KLi2Sb (potassium lithium antimonide), slab model of the (010) surface, about 14 Å thick (on the ordered crystal's own axes) by HSE06 => calculated min. direct gap 1.597 eV
Hf2ZrSnS8 (hafnium zirconium tin sulfide) (No. 12), 2D sheet, 2 layers by r2SCAN+D3(BJ) => calculated min. direct gap 1.581 eV